First-principles data

r2SCAN+rVV10 gives KAs₄O₆Br [P6/mmm, No. 191] a modulus of the arsenic nuclear quadrupole coupling e²Qq/h of 189 MHz, a highest As NQR frequency of 94.6 MHz, an electric field gradient (EFG) V_zz at oxygen nuclei of 9.96 ×10²¹ V/m², an EFG asymmetry (O) of 0.87, a modulus of the oxygen nuclear quadrupole coupling e²Qq/h of 6.17 MHz and a highest O NQR frequency of 1.67 MHz.

r2SCAN+rVV10 predicts that Y₆Ge₂AsTe₃ [C2/m, No. 12] has a modulus of the arsenic nuclear quadrupole coupling e²Qq/h of 7.52 MHz and a highest As NQR frequency of 4.14 MHz.

r2SCAN meta-GGA predicts that CsBiMo₂O₈ [P3̄, No. 147] has a modulus of the bismuth nuclear quadrupole coupling e²Qq/h of 34.3 MHz, a highest Bi NQR frequency of 5.72 MHz, an electric field gradient (EFG) V_zz at molybdenum nuclei of 1.64 ×10²¹ V/m², an EFG asymmetry (Mo) of 0.00, a modulus of the molybdenum nuclear quadrupole coupling e²Qq/h of 0.872 MHz and a highest Mo NQR frequency of 0.262 MHz.

r2SCAN meta-GGA gives Mg₂GaVN₄ [Pmn2₁, No. 31] a modulus of the gallium nuclear quadrupole coupling e²Qq/h of 7.98 MHz, a highest Ga NQR frequency of 4.22 MHz, an electric field gradient (EFG) V_zz at vanadium nuclei of 3.03 ×10²¹ V/m², an EFG asymmetry (V) of 0.63, a modulus of the vanadium nuclear quadrupole coupling e²Qq/h of 3.82 MHz and a highest V NQR frequency of 0.783 MHz.

r2SCAN meta-GGA gives ScRh3Ga2 [Cmmm] a modulus of the gallium nuclear quadrupole coupling e²Qq/h of 5.13 MHz and a highest Ga NQR frequency of 2.68 MHz.

r2SCAN+U gives CoSb₂O₆ [P3̄1m, No. 162] a modulus of the antimony nuclear quadrupole coupling e²Qq/h of 82.0 MHz, a highest Sb NQR frequency of 24.6 MHz, an electric field gradient (EFG) V_zz at oxygen nuclei of -11.3 ×10²¹ V/m², an EFG asymmetry (O) of 0.31, a modulus of the oxygen nuclear quadrupole coupling e²Qq/h of 7.01 MHz and a highest O NQR frequency of 2.06 MHz.

r2SCAN meta-GGA predicts that RbLi₆TaO₆ [R3̄m, No. 166] has a modulus of the lithium nuclear quadrupole coupling e²Qq/h of 0.229 MHz, a highest Li NQR frequency of 0.116 MHz, an electric field gradient (EFG) V_zz at tantalum nuclei of 13.1 ×10²¹ V/m², an EFG asymmetry (Ta) of 0.00, a modulus of the tantalum nuclear quadrupole coupling e²Qq/h of 1006 MHz and a highest Ta NQR frequency of 216 MHz.

r2SCAN+rVV10 predicts that RbLuTe₄ [P4/nbm, No. 125] has a modulus of the lutetium nuclear quadrupole coupling e²Qq/h of 403 MHz, a highest Lu NQR frequency of 86.3 MHz, an electric field gradient (EFG) V_zz at tellurium nuclei of 71.1 ×10²¹ V/m² and an EFG asymmetry (Te) of 0.24.